rutile GeO2 (space group P42/mnm), Tc on Ge's site, in its lowest form at each charge by DFT-r2SCAN (remark: the supercell may bias an open shell's anisotropy; not checked against measurements) => strain derivative of the formation energy in charge state 0 under tensile biaxial strain in the (001) plane -77 meV/%, formation energy change per unit tensile strain under [100] uniaxial stress, defect charge 0 -20 meV/%
HfZrO4 (space group Pc), Ga on Hf's site next to Ti on Hf's site, an ordered alloy, in its lowest form at each charge by DFT-r2SCAN (remark: the pair may not be bound; the supercell may bias an open shell's anisotropy; not checked against measurements) => sensitivity of the defect formation energy to biaxial tensile strain in the (001) plane, charge state -2, electron chemical potential at the VBM 2 meV/%, rate of change of formation energy with axial tensile strain, stress applied along [100] only, charge -2, electron chemical potential at the valence band maximum 15 meV/%
monoclinic HfO$_{2}$, C–W complex (C$_\text{O}$–W$_\text{Hf}$), most favourable atomic arrangement for each defect charge by DFT-r2SCAN (remark: the supercell may bias an open shell's anisotropy; not checked against measurements) => sensitivity of the defect formation energy to biaxial tensile strain in the (001) plane, charge state -2, electron chemical potential at the VBM -95 meV/%, rate of change of formation energy with axial tensile strain, stress applied along [100] only, charge -2, electron chemical potential at the valence band maximum -123 meV/%
MgO (space group Fm-3m), B on Mg's site next to Sc on Mg's site, in its lowest form at each charge by DFT-HSE06 (remark: the supercell may bias an open shell's anisotropy; not checked against measurements) => minimum dE_f/dε over defect orientations for biaxial tensile strain in the (001) plane, q = +1, E$_{F}$ at the VBM -89 meV/%, maximum dE_f/dε over defect orientations for biaxial tensile strain in the (001) plane, q = +1, E$_{F}$ at the VBM -69 meV/%, dE_f/dε for uniaxial stress ∥ [110] (ε > 0 in tension, q = +1, E$_{F}$ = E$_{VBM}$, min. over orientations) -74 meV/%, strain coefficient of the formation energy (tension positive) for uniaxial loading along [110] with free lateral relaxation, most positive over orientations, charge +1, Fermi level at E$_{V}$ -10 meV/%
monoclinic ZrO2 (space group P21/c), Cl on O's site next to Nb on Zr's site, in its lowest form at each charge by DFT-r2SCAN (remark: the supercell may bias an open shell's anisotropy; not checked against measurements) => sensitivity of the defect formation energy to biaxial tensile strain in the (001) plane, charge state -1, electron chemical potential at the VBM -227 meV/%, rate of change of formation energy with axial tensile strain, stress applied along [100] only, charge -1, electron chemical potential at the valence band maximum -60 meV/%
α-Al$_{2}$O$_{3}$ (space group #167), Al-site Pt, most favourable atomic arrangement for each defect charge by DFT-r2SCAN (remark: the supercell may bias an open shell's anisotropy; not checked against measurements) => strain derivative of the formation energy in charge state 0 under tensile biaxial strain in the (001) plane -242 meV/%, minimum ∂E$_{form}$/∂ε over orientations, uniaxial tension along [100] with lateral relaxation, charge state 0 -118 meV/%, rate of change of the formation energy with uniaxial-stress tensile strain along [100], q = 0, highest value over orientations -52 meV/%
β-Ga$_{2}$O$_{3}$ (space group #12), Fe–Ge complex (Fe$_\text{Ga}$–Ge$_\text{Ga}$), most favourable atomic arrangement for each defect charge by DFT-HSE06 (remark: the supercell may bias an open shell's anisotropy; not checked against measurements) => strain derivative of the formation energy in charge state 0 under tensile biaxial strain in the (001) plane -74 meV/%, formation energy change per unit tensile strain under [100] uniaxial stress, defect charge 0 -18 meV/%
zircon-type ZrSiO$_{4}$, N–Y complex (N$_\text{O}$–Y$_\text{Zr}$), most favourable atomic arrangement for each defect charge by DD-r²SCAN (remark: the pair may not be bound; the supercell may bias an open shell's anisotropy; not checked against measurements) => sensitivity of the defect formation energy to biaxial tensile strain in the (001) plane, charge state -1, electron chemical potential at the VBM -209 meV/%, dE_f/dε for uniaxial stress ∥ [100] (ε > 0 in tension, q = -1, E$_{F}$ = E$_{VBM}$, min. over orientations) -124 meV/%, strain coefficient of the formation energy (tension positive) for uniaxial loading along [100] with free lateral relaxation, most positive over orientations, charge -1, Fermi level at E$_{V}$ -75 meV/%